DD-PBE0 on HSE06 geometries gives oxygen incorporated on the nitrogen sublattice complexed with sulfur incorporated on the nitrogen sublattice in cubic BN (boron nitride) (F-43m) (charge +1, spin 1/2, about Cs symmetry, nucleus: B with 3 N at 1.53 to 1.54 Å and 1 S at 1.78 Å, 2.66 Å from the atom with the most spin) (remark: this charge is never the stable one) an isotropic ¹¹B hyperfine coupling constant of 26.0 MHz, a ¹¹B anisotropic hyperfine constant b (A∥ = a + 2b) of 2.55 MHz, a boron-11 quadrupole coupling constant (QCC) of 0.79 MHz and a N↑ − N↓ in the atom's Voronoi cell of 0.040 electrons.